formula  symmetry  system  method  remark  result  measured
BaSr2Cu  R3m  K substituting for Sr (site 2 of 2), 1 in 14  MACE-MPA-0 (machine-learned potential)  -  substitution energy E_sub 0.75 eV  -
Sc5Al3  I4/mmm  -  DFT (r2SCAN)  -  electronic DOS in a window of about ±0.2 eV centered on the Fermi energy 0.859 states/eV per atom  -
RhSb  Pnma  -  DFT (LDA)  -  calculated band gap 0.00 eV  -
Sc3SiTe2  C2/m  -  DFT (LDA)  doubtful: it includes the strain energy of another functional's geometry  formation energy per atom -1.12 eV per atom  -
Fe2GeSi  P4/mmm  (110) surface, 5.9 Å film  DFT (r2SCAN)  -  calculated band gap 0.00 eV  -
RhNbSe2Te2  Pm  Sb substituting for Se (next to 2 Nb and 1 Rh), 1 in 8  DFT (LDA)  doubtful: it includes the strain energy of another functional's geometry  substitution energy E_sub 1.07 eV  -
bismuth tribromide  R-3  -  r2SCAN+D3(BJ)  -  single-crystal elastic constant C44 4.84 GPa; VRH Poisson's ratio 0.278  -
YSi2  P6/mmm  (10-11) surface, 7.8 Å film  hybrid DFT (HSE06)  -  calculated band gap 0.00 eV  bulk YSi2 (phase not stated): band gap = 0 eV (metallic, no gap)
ZrTiSn  P31m  neutral Ti-on-Zr antisite, 27-atom cell, from the pure elements  DFT-PBEsol  -  E_f 0.68 eV  -
alpha-Ga2O3  R-3c  (0001) surface, 6.7 Å film  rSCAN  doubtful: it includes the strain energy of another functional's geometry  specific surface energy 1.19 J m⁻²  -
TiIrCoGe (100) surface  I-4m2  film thickness 3.8 Å  r2SCAN+rVV10  -  specific surface energy 2.33 J m⁻²  -
Mg2PdZn5  I4/mmm  -  HSEsol  -  electronic DOS in a window of about ±0.4 eV centered on the Fermi energy 0.256 states/eV per atom  -
Ag3Te (311) surface  Pm-3m  film thickness 7.7 Å  r2SCAN+SOC  doubtful: it includes the strain energy of another functional's geometry  specific surface energy 0.20 J m⁻²  -
PbF3  -  thin film exposing the (001) face, thickness ~9 Å, Br replacing the outermost F atoms  hybrid DFT (HSE06)  -  electron affinity χ 5.04 eV  -
Zr3Pt2AuAl3 (10-10) surface  P-62m  film thickness 17.7 Å  SOGGA  -  specific surface energy 2.26 J m⁻²  -
Sc3CoAu2  P4/mmm  Nb substituting for Sc (13-fold site), 1 in 12  DFT (LDA)  doubtful  net magnetic moment of the simulation cell (spin only) 0.000 Bohr magnetons  -
In6N5As  Cm  neutral As antisite on the N site (As(N)) (site 2 of 3), 36-site supercell  M06-2X  doubtful  calculated widest gap in the density of states around E_F 2.111 eV; calculated gap between the highest occupied and lowest unoccupied levels 2.111 eV  -
ordered SnSe0.25S0.75  Cm  -  mBEEF  -  strong-absorption edge at α = 10 × 10⁴ cm⁻¹ 1.439 eV; reflectance at 589 nm 49.83 %; refractive index at a wavelength of 589 nm 4.820; k (589 nm) 2.135; refractive index at a wavelength of 193 nm 1.057; k (193 nm) 2.007  -
CsCuF3  I4/mcm  neutral Cu vacancy (V(Cu)), 30-atom cell, chemical potentials of the pure elements  DFT (LDA)  doubtful: it includes the strain energy of another functional's geometry  E_f 1.88 eV  -
Sr2Ti2AsSbOF2 (100) surface  I4mm  film thickness 4.0 Å  HISS+SOC  doubtful: this k-mesh is coarse for a metal  electron affinity χ 2.96 eV  -
CoSb2O3Br2  -  Cl substituting for O (Cl(O)) (site 2 of 2) in a sheet, sublattice concentration 1/12  BEEF-vdW  not the ground state; doubtful  E_vac − E_F 4.51 eV  -
ZrPt7Si2 (100) surface  I4/mmm  film thickness 6.0 Å  DFT (r2SCAN)  -  average distance from each atom to its closest neighbor 2.504 Å; film thickness measured between the outermost atomic centers 4.018 Å; minimum atomic pair distance r_min 2.414 Å  -
Mg3In2SnO8  Cm  neutral Mg antisite on the In site (Mg(In)) (site 1 of 2), 28-site supercell  DFT (LDA)  -  net magnetic moment of the simulation cell (spin only) 1 Bohr magnetons; maximum site-projected spin moment 0.178 Bohr magnetons  -
WCo2Al (110) surface  P4/mmm  film thickness 7.6 Å  SOGGA  doubtful: it includes the strain energy of another functional's geometry  specific surface energy 3.23 J m⁻²  -
Tl2HgBr4 (001) surface  C2/m  film thickness 14.8 Å  hybrid DFT (HSE06)  -  specific surface energy 0.03 J m⁻²  -
Y3Ru2Au  P4/mmm  -  HISS  -  calculated band gap 0.00 eV  -
MnFe2Ni3  Amm2  -  DFT (r2SCAN)  doubtful: it includes the strain energy of another functional's geometry  formation energy per atom -0.03 eV per atom  -
LaYPo2  P4/mmm  -  hybrid DFT (HSE06)  doubtful: the k-mesh, or the interpolation on it, may be too coarse  electronic DOS in a window of about ±0.4 eV centered on the Fermi energy 0.699 states/eV per atom  -
α-rubidium azide  -  Ra substituting for Rb (Ra(Rb)), sublattice concentration 1/8  DFT (r2SCAN)  doubtful  net magnetic moment of the simulation cell (spin only) 0.179 Bohr magnetons; maximum site-projected spin moment 0.010 Bohr magnetons  -
Zr5Ga2Sb  Fmmm  Sn substituting for Sb, 1 in 4  r2SCAN+SOC  -  substitution energy E_sub 0.75 eV  -
Co8Ge3Si5  R3  neutral B interstitial, 64-atom cell  hybrid DFT (HSE06)  -  calculated gap between the highest occupied and lowest unoccupied levels 0.000 eV  -
InTe  Fm-3m  neutral In vacancy, 32-atom cell  DFT (r2SCAN)  -  mean radial displacement of the defect's first coordination shell (positive outward) 0.032 Å; largest atomic shift in the host crystal 0.036 Å  -